{"formula": "phosphorus-doped 2H-WSe2 (P63/mmc) at a doping level of 5.0×10²⁰ atoms/cm³ (1.56% Se-site substitution)", "case": "neutral dopants periodically arranged in the layered bulk, cell fixed to the undoped r2SCAN+rVV10 one, spin-orbit interaction omitted", "xc": "r²SCAN on r²SCAN+rVV10 geometries", "remark": "not checked against measurements", "rigid-band Fermi energy measured downward from the valence band edge of the dopant-free host at matched hole density [eV]": 0.258, "DOS at the Fermi level in the rigid-band approximation (undoped host, same hole density) [per eV per cm³]": 4.2e+21}
{"formula": "fluorinated (001) surface of monoclinic ZrO2, with 7.5 bridging F per nm², after adsorbing 1.9 HF per nm²", "case": "surface unit cell of 1.07 nm²", "xc": "r²SCAN+rVV10", "nbb,broken per simulation cell": 0.0}
{"formula": "the reaction C2H5* → CH3* + CH2* on Ir(211)", "xc": "rev-vdW-DF2", "remark": "not checked against measurements", "reaction energy relative to isolated adsorbed species, without coadsorbate interactions [eV]": -0.46}
{"formula": "amorphous InGaZnO4 of low density (5.24 g/cm³)", "case": "In atom (bonded to 5 O; 3.88 Å from the defect) at an O vacancy holding two H (charge 0; as two H on metals; the missing O was bonded to 2 Ga and 1 Zn; nearest metals Ga at 1.9 Å, Zn at 2.1 Å, Ga at 2.2 Å, In at 3.4 Å and Ga at 3.7 Å)", "xc": "LAK on r²SCAN geometries", "remark": "such values missed their lab check, which had only other elements; a learned potential made the glass", "¹¹⁵In quadrupolar coupling constant C_Q [MHz]": 284}
{"formula": "diamond cubic silicon", "case": "substitutional Sn neighboring an interstitial C atom (Sn_Si–C_i), charge +1, spin 1/2, about Cs symmetry, nucleus: Si with 4 Si at 2.33 to 2.36 Å, 3.39 Å from the atom with the most spin, mean of 2 alike", "xc": "DD-PBE0 on HSE06 geometries", "remark": "sensitive to the k-mesh; the isotropic part lacks core polarization", "isotropic part of the ²⁹Si hyperfine tensor [MHz]": -20.1, "anisotropic ²⁹Si hyperfine constant b (A∥ = a + 2b) [MHz]": -5.38}
{"formula": "aqueous cleavage of the Si-O bond of Si(OH)-O at a bridgehead of the cage Si(OSiH2O)3SiH (a cluster model of SiO2) by F⁻", "case": "explicit solvation by 3 further H2O, 1 mol dm⁻³ etchant, by an associative mechanism", "xc": "ωB97M-V/SMD//B3LYP-D4", "remark": "this method missed its lab check", "Eel(reactant complex) − Eel(separated reactants) [kJ/mol]": -55.8, "electronic energy of the first transition state (Si-F bond formation) relative to the separated reactants [kJ/mol]": -32.5, "electronic energy of the intermediate adduct with respect to the isolated reactants [kJ/mol]": -63.9, "electronic energy ΔE of the second TS (rupture of the Si–O bond) measured from the separated reactants [kJ/mol]": -23.8, "electronic energy change from the isolated reactants to the product complex [kJ/mol]": -49.3}
{"formula": "reaction SiHF2(SiH3) + H2O → SiHF2(OH) + SiH4 in aqueous solution", "case": "solutes in molecular (undissociated) form, 1 M in pure water, implicit solvation only", "xc": "ωB97M-V/C-PCM//B3LYP-D4", "remark": "checked against only a few measurements", "ΔG_rxn at 25 °C [kJ/mol]": -140.3}
{"formula": "TiN (titanium nitride)", "sg": "Fm-3m", "case": "N-site Zn (Zn_N)", "xc": "PBEsol on r²SCAN geometries", "remark": "not checked against measurements", "Zn impurity formation energy, referenced to bulk Zn and N2 [eV]": 7.06}
{"formula": "bare W(110) surface", "case": "reaction Hf(NMe2)4 → C8H23HfN4* + H* (by C-H scission; Hf(NMe2)4 = tetrakis(dimethylamido)hafnium) at a full inhibitor layer of bis(dimethylamino)dimethylsilane (bound by SiMe2(NMe2)2 → SiC4H12N* + C2H6N*; 1.3 per nm²), less one molecule per cell,, 1.48 nm² surface unit cell, gas-phase pressure of 10 Pa", "xc": "transition-state theory on optB88-vdW//r²SCAN+rVV10", "remark": "not checked against measurements; with estimated vibrations", "Arrhenius activation energy for reaction from the adsorbed state (250 °C) [eV]": 0.43, "log10(k/s⁻¹) from the adsorbed state at 250 °C": 9.0, "base-10 logarithm of the reverse rate coefficient in s⁻¹ at 250 °C": 4.6, "log10 of the probability of reaction per gas-surface collision at 250 °C": 0.0}
{"formula": "a-SiO2 with a low mass density", "case": "one CO molecule, lowest-energy interstitial site of one cell, centre 3.31 Å from the nearest pristine host atom, shortest contact with the host C···O 3.21 Å, static configuration", "xc": "r²SCAN+rVV10", "remark": "the glass is a bond-switching model", "maximum guest harmonic frequency in the frozen-host approximation [cm^-1]": 2180, "2nd highest harmonic vibrational wavenumber of the guest in the rigid glass [cm^-1]": 140, "ω_harm of the guest (3rd highest mode, fixed host) [cm^-1]": 80, "ω_harm of the guest (4th highest mode, fixed host) [cm^-1]": 60, "ω_harm of the guest (5th highest mode, fixed host) [cm^-1]": 50, "ω_harm of the guest (6th highest mode, fixed host) [cm^-1]": 40}
{"formula": "layer of Cl adatoms on the (110) surface of RhAl with mixed Al-Rh termination", "case": "1.01 nm² surface supercell", "xc": "rev-vdW-DF2", "remark": "not checked against measurements; at best metastable in rev-vdW-DF2", "average formation energy per adsorbate at a coverage of 10.9 nm⁻², relative to gas-phase Cl2 [eV]": -1.51}
{"formula": "a C dangling bond (backed by three Si) near the interface of SiO2 on the polar faces of 4H-SiC", "case": "0.8 Å into the 4H-SiC from interface 2, the C face, (000-1), of 4H-SiC against SiO2, total charge 0, reaction: C-H + H2O → C-OH + H2", "xc": "DFT-HSE06", "remark": "one path at one site in one model; an end point may not be fully relaxed; not checked against measurements", "activation energy for the reverse reaction, Ea,r [eV]": 3.86}
{"formula": "BH⁻ formation through loss of neutral NH2 in DEA to gaseous BH(NH2)", "xc": "B2GP-PLYP-D3(BJ)//ωB97X-D3(BJ)", "remark": "not checked against measurements", "thermodynamic threshold energy at 0 K [eV]": 4.98}
{"formula": "polar o-phase (Pca21) HfO2 (001) film with 6 layers of metal ions and vacuum on both sides", "case": "polar axis along c, uptake of 1 H2O per face per 26 Å² cell, face polarity as cut", "xc": "r²SCAN+rVV10", "remark": "not checked against measurements; the film left that phase as it relaxed, and what it became depends on the search", "d_avg(OH–cation) for 2-fold coordination at the positive polar surface [Å]": 2.08, "Bader charge averaged over OH species bonded to 2 cations at the surface with positive bound charge [e]": -0.65}
{"formula": "Ga2O3 with an amorphous structure", "case": "non-defective", "xc": "r²SCAN with semicore states", "remark": "such values missed their lab check; a learned potential made the glass", "per-sample mean magnitude of the ¹⁷O nuclear quadrupole coupling constant C_Q, averaged across 4 quenched samples [MHz]": 5.09, "average absolute oxygen-17 quadrupole coupling constant C_Q (smallest of 4 quenched samples) [MHz]": 5.00, "mean absolute ¹⁷O quadrupolar coupling constant C_Q (maximum of 4 quenched samples) [MHz]": 5.20, "scatter (1σ) of the mean size of the quadrupole coupling C_Q of ¹⁷O (over 4 quenched samples) [MHz]": 0.09, "mean size of the quadrupole coupling C_Q of ⁷¹Ga (mean over 4 quenched samples) [MHz]": 17.8, "mean size of the quadrupole coupling C_Q of ⁷¹Ga (lowest of 4 quenched samples) [MHz]": 17.4}
{"formula": "diamond (carbon)", "case": "substitutional N neighboring a single vacancy (N_C–v_C), charge-state-specific ground-state geometry", "xc": "DFT-HSE06", "minimum principal component of the elastic dipole tensor, charge state +1, Fermi level at the valence band maximum (positive for expansion) [eV]": -8.2, "middle of the three eigenvalues of the elastic dipole P, charge state q = +1, Fermi level pinned at the VBM, P > 0 for expansion [eV]": -8.2, "largest principal elastic dipole component, q = +1, Fermi level referenced to and set at the VBM (positive sign for lattice dilation) [eV]": 12.8}